Simulation summary

r²SCAN+rVV10 predicts that a lone Sr atom on free-standing graphene with a triangular tetravacancy (central C and its three neighbours missing) singly H-terminated at its 6 rim sites (at its adsorption site) has a nearest-neighbour Sr–H distance of 2.48 Å.